First-principles data

Task: estimate the r²SCAN result for Ba₂BiOsO₆ (space group R3̄).
Answer: magnitude of the spin contribution to the osmium magnetic moment in the presence of SOC 1.32 μ_B

Task: estimate the r²SCAN result for CeMgTcN₃ (space group P2₁/m).
Answer: VB1–VB2 splitting 0.04 eV

Q: What does r2SCAN+U+rVV10 give for KMnInCl₄ (space group P2₁/m)?
A: The separation of the two highest valence bands in the VBM spin channel is 0.01 eV.

Task: estimate the r²SCAN result for HfIrGe (space group P6̄2m).
Answer: interband contribution to ε2 at 0.5 eV 19, interband contribution to ε2 at 0.75 eV 31, interband contribution to ε2 at 1 eV 24, interband contribution to ε2 at 1.25 eV 21, interband contribution to ε2 at 1.5 eV 18 and interband contribution to ε2 at 2 eV 19

Task: estimate the r²SCAN result for Y₃HgCd₃Ga₂ (space group P6̄2m).
Answer: R at λ = 450 nm 59 %, R at λ = 550 nm 54 %, R at λ = 633 nm 53 % and R at λ = 650 nm 52 %

Q: What does r2SCAN shifted to the HSE06 gap give for Li₈OsO₆ (space group P1̄)?
A: The static refractive index n(0) is 1.90, the ε_inf is 3.61, the n at 589 nm is 2.19, the double refraction at long wavelengths is 0.042, the Δn at 589 nm is 0.584 and the direct absorption edge (α = 1 μm⁻¹) is 2.07 eV.

Task: estimate the r²SCAN result for Pd2PtSi (space group Fmmm).
Answer: enthalpy of formation -0.53 eV atom⁻¹

Task: estimate the r²SCAN result for BaAg₂Zn (space group R3m).
Answer: electric field gradient Vzz at Ba -6.66 ×10²¹ V/m², barium electric field gradient (EFG) asymmetry parameter 0.00, abs(CQ) for Ba 38.0 MHz, highest nuclear quadrupole resonance frequency of barium 19.0 MHz, electric field gradient Vzz at Zn 7.14 ×10²¹ V/m² and zinc electric field gradient (EFG) asymmetry parameter 0.00